Formula; Symmetry; Theory; Remark; Result
C₅H₅Cl₂CuNO; P2₁/c; r2SCAN+rVV10; -; "electron effective mass along b 15 m₀; effective mass of electrons at an angle of 22° to [101] 15 m₀"
ScFeGe; P-62m; r²SCAN; -; electronic density of states at the Fermi level N(EF) 0.24 per eV per atom
RuCuGa2; P4/mmm; r²SCAN; -; "unscreened intraband plasma energy 5.25 eV; lowest of the three principal unscreened plasma energies 4.49 eV; lowest volume plasmon energy Ep 18.06 eV; negative of the ratio of the real to the imaginary part of the permittivity at 633 nm 0.06; total solar absorptance of an opaque surface 46 %; visible light transmittance of a 10 nm film 29 %"
K2CrBr4; P4/mmm; HSE; -; largest sphere-integrated Cr moment magnitude 3.52 μ_B
Y₃CoGe₇; Amm2; r²SCAN; -; "n(Ge 4p) per atom summed over filled states 2.7; centroid of the occupied Ge 4p PDOS (EF = 0) -3.19 eV"
Ti₂Pt₃Cu₃; R32; r²SCAN; -; "abs. cross section per particle volume (small sphere in water, 400–700 nm) 9.6 μm²/μm³; abs. cross section per particle volume (small sphere in water, 700–1350 nm) 3.6 μm²/μm³"
Be3Mn4Ge3O12S; P-43n; r2SCAN+U; -; "average Bader volume of Be 1.4 Å3; average Bader volume of Mn 13.1 Å3; average Bader volume of Ge 7.9 Å3; average Bader volume of O 15.6 Å3; average Bader volume of S 35.1 Å3"
Rb2CoVS4; Fddd; r2SCAN+rVV10; -; CBM effective mass 20.00 m₀
TaCu₂; P6/mmm; r²SCAN; -; formation energy per atom 0.03 eV atom⁻¹
NaErWMoO₈; I-4; HSE; 4f levels left out; "calculated min. direct gap 4.75 eV; calculated band-gap energy (incl. SOC) 4.71 eV; calculated smallest same-k valence-to-conduction gap with SOC 4.73 eV"
Pd₄Cu₃Ga; I4/mmm; r²SCAN; -; "unscreened intraband plasma energy 5.35 eV; negative of the ratio of the real to the imaginary part of the permittivity at 633 nm 0.51; total solar absorptance of an opaque surface 36 %; visible light transmittance of a 10 nm film 28 %; spectral extent of optical hyperbolicity 0.00 eV; mean interband ε″ (800–2500 nm) 34"
La₂SiN₃; Cmce; r²SCAN; -; "Re(ε) at 633 nm 2.1; dielectric loss factor ε″ at 633 nm wavelength 1.7"